Simulation summary

HClO (hypochlorous acid) (space group No. 19) was studied in rev-vdW-DF2, where its average volume per atom equals 18.4 A^3/atom.